Computed values

* Ni1 Pd1 Se4 V1 [Imma]: r2SCAN quadrupole coupling size (V) 4.79 MHz, highest NQR line (V) 0.946 MHz
* Ge1 Ni1 Ru1 V1 [I-4m2]: r2SCAN quadrupole coupling size (Ni) 3.49 MHz, highest NQR line (Ni) 1.74 MHz, field gradient Vzz (Ru) -0.32 ×10²¹ V/m², field gradient's asymmetry (Ru) 0.00, quadrupole coupling size (Ru) 3.56 MHz, highest NQR line (Ru) 1.07 MHz
* B1 Mg1 Ni1 Rh2 [P4/mmm]: r2SCAN quadrupole coupling size (Ni) 0.708 MHz, highest NQR line (Ni) 0.354 MHz, field gradient Vzz (Rh) 5.64 ×10²¹ V/m², field gradient's asymmetry (Rh) 0.78, field gradient Vzz (B) 0.16 ×10²¹ V/m², field gradient's asymmetry (B) 0.00
* Cl2 Mn1 O1 Sn1 [Cmcm]: r²SCAN+U+rVV10 quadrupole coupling size (Cl) 2.85 MHz, highest NQR line (Cl) 1.44 MHz
* Ca2 Ge3 Rh4 Zn1 [P-4m2]: r2SCAN quadrupole coupling size (Zn) 3.03 MHz, highest NQR line (Zn) 0.908 MHz
* Au2 Mg1 Zr1 [P4/mmm]: r2SCAN quadrupole coupling size (Zr) 5.51 MHz, highest NQR line (Zr) 1.65 MHz
* Al1 La1 Pt2 Sc1 [I-4m2]: r2SCAN quadrupole coupling size (Sc) 14.3 MHz, highest NQR line (Sc) 3.06 MHz, field gradient Vzz (Al) 0.19 ×10²¹ V/m², field gradient's asymmetry (Al) 0.00, quadrupole coupling size (Al) 0.659 MHz, highest NQR line (Al) 0.198 MHz
* Ir2 Mg1 Sr2 [Immm]: r2SCAN quadrupole coupling size (Mg) 14.5 MHz, highest NQR line (Mg) 3.87 MHz
* Ca1 Ge2 Sr2 [P4/mbm]: r2SCAN quadrupole coupling size (Ca) 3.05 MHz, highest NQR line (Ca) 0.654 MHz, field gradient Vzz (Ge) -5.69 ×10²¹ V/m², field gradient's asymmetry (Ge) 0.96, quadrupole coupling size (Ge) 27.0 MHz, highest NQR line (Ge) 4.14 MHz
* RbMnTe2 [I-4m2]: r²SCAN+rVV10 quadrupole coupling size (Mn) 6.92 MHz, highest NQR line (Mn) 2.08 MHz, field gradient Vzz (Te) -5.09 ×10²¹ V/m², field gradient's asymmetry (Te) 0.44
* Cl2 O1 Os1 [Immm]: r²SCAN+rVV10 quadrupole coupling size (Cl) 39.2 MHz, highest NQR line (Cl) 20.4 MHz
* C<sub>12</sub>H<sub>16</sub>ClN [P2<sub>1</sub>]: r²SCAN+rVV10 quadrupole coupling size (Cl) 5.39 MHz, highest NQR line (Cl) 2.78 MHz
* hollandite RbCr<sub>4</sub>O<sub>8</sub>: r²SCAN+U quadrupole coupling size (Cr) 15.0 MHz, highest NQR line (Cr) 8.61 MHz
* In1 Lu1 Mn1 Se3 [Cmcm]: r²SCAN+rVV10 quadrupole coupling size (Mn) 32.3 MHz, highest NQR line (Mn) 9.68 MHz, field gradient Vzz (In) 1.76 ×10²¹ V/m², field gradient's asymmetry (In) 0.48, quadrupole coupling size (In) 32.8 MHz, highest NQR line (In) 5.36 MHz
* C<sub>14</sub>H<sub>8</sub>F<sub>16</sub>I<sub>2</sub>N<sub>2</sub> [P-1]: r²SCAN+rVV10 quadrupole coupling size (I) 2089 MHz, highest NQR line (I) 627 MHz
* Rh1 Ru1 V1 [P6<sub>3</sub>/mmc]: r2SCAN quadrupole coupling size (Ru) 11.4 MHz, highest NQR line (Ru) 3.43 MHz, field gradient Vzz (Rh) 7.94 ×10²¹ V/m², field gradient's asymmetry (Rh) 0.00
* Ag1 Mg3 Pd3 Zn2 [P-62m]: r2SCAN quadrupole coupling size (Zn) 5.64 MHz, highest NQR line (Zn) 1.69 MHz
* Mg2TaVO6 [R3]: r²SCAN+U quadrupole coupling size (V) 10.2 MHz, highest NQR line (V) 2.19 MHz
* Cu1 Mg4 Pd1 [I422]: r2SCAN quadrupole coupling size (Pd) 144 MHz, highest NQR line (Pd) 43.3 MHz, field gradient Vzz (Cu) -6.32 ×10²¹ V/m², field gradient's asymmetry (Cu) 0.00, quadrupole coupling size (Cu) 33.6 MHz, highest NQR line (Cu) 16.8 MHz
* Mg1 Mo1 Rh6 [P4/mmm]: r2SCAN quadrupole coupling size (Mo) 0.148 MHz, highest NQR line (Mo) 0.044 MHz
* B1 C1 Th1 [P4<sub>1</sub>22]: r2SCAN quadrupole coupling size (B) 2.13 MHz, highest NQR line (B) 1.07 MHz, field gradient Vzz (C) -1.60 ×10²¹ V/m², field gradient's asymmetry (C) 0.38
* Ge1 Mn1 O3 [Pmma]: r²SCAN+U quadrupole coupling size (Ge) 18.3 MHz, highest NQR line (Ge) 2.98 MHz
* Nb1 Ni1 Ru2 [P4/mmm]: r2SCAN quadrupole coupling size (Ni) 3.16 MHz, highest NQR line (Ni) 1.58 MHz, field gradient Vzz (Ru) -2.30 ×10²¹ V/m², field gradient's asymmetry (Ru) 1, quadrupole coupling size (Ru) 25.5 MHz, highest NQR line (Ru) 6.76 MHz
* Ba1 Gd1 Li1 O3 [Cmcm]: r2SCAN quadrupole coupling size (Ba) 26.0 MHz, highest NQR line (Ba) 14.3 MHz, field gradient Vzz (Gd) 13.3 ×10²¹ V/m², field gradient's asymmetry (Gd) 0.36, quadrupole coupling size (Gd) 408 MHz, highest NQR line (Gd) 209 MHz
* Mg3 Sr2 Zn2 [C2/m]: r2SCAN quadrupole coupling size (Zn) 6.40 MHz, highest NQR line (Zn) 1.76 MHz
* CdZnAsBr [R3m]: r²SCAN+rVV10 quadrupole coupling size (Br) 34.3 MHz, highest NQR line (Br) 17.1 MHz
* Hf1 O1 Ti1 Zr2 [P4/mmm]: r2SCAN quadrupole coupling size (Zr) 7.94 MHz, highest NQR line (Zr) 2.35 MHz, field gradient Vzz (Ti) -1.20 ×10²¹ V/m², field gradient's asymmetry (Ti) 0.00, quadrupole coupling size (Ti) 7.18 MHz, highest NQR line (Ti) 1.54 MHz
* CaTi2F10 [C2]: r2SCAN quadrupole coupling size (Ti) 51.8 MHz, highest NQR line (Ti) 10.9 MHz
* O7 P2 Rb2 Sr1 [C2/c]: r2SCAN quadrupole coupling size (Sr) 17.2 MHz, highest NQR line (Sr) 2.64 MHz, field gradient Vzz (P) 6.63 ×10²¹ V/m², field gradient's asymmetry (P) 0.09
* Nb1 Pd1 S2 [P6<sub>3</sub>/mmc]: r2SCAN quadrupole coupling size (S) 4.31 MHz, highest NQR line (S) 2.16 MHz
* Al3 Ir1 Zr2 [R-3m]: r2SCAN quadrupole coupling size (Al) 5.82 MHz, highest NQR line (Al) 1.73 MHz
* Au7 Ca2 Zn1 [P-4m2]: r2SCAN quadrupole coupling size (Zn) 4.30 MHz, highest NQR line (Zn) 1.29 MHz